First-principles data

* isolated Bi adatom on Hf(0001) at an A step (square microfacet): r²SCAN+rVV10 (remark: this method missed its lab check on barriers; the program warned about an electronic state; the slab's magnetism may be an artefact) ledge diffusion barrier, hopping at the foot of the step 0.226 eV, activation energy for step descent via the exchange mechanism, starting at the upper edge 0.552 eV, ESB for descent by exchange (descent transition state relative to terrace transition state) 0.500 eV
* isolated Nb adatom on Al(111) at an A step (square microfacet): PBEsol (remark: the same calculation in r2SCAN+rVV10 missed its lab check on barriers; the adatom is metastable, as it's lower once it enters or rearranges the surface; functionals disagree on its spin) ledge diffusion barrier, hopping at the foot of the step 0.401 eV, activation energy for step descent via the exchange mechanism, starting at the upper edge 0.058 eV
* single W adatom at a close-packed step on the Pd(100) surface: RPBE (remark: the same calculation in r2SCAN+rVV10 missed its lab check on barriers; the adatom is metastable, as it's lower once it enters or rearranges the surface; the program warned about an electronic state; the slab's magnetism may be an artefact) ledge diffusion barrier, hopping at the foot of the step 1.185 eV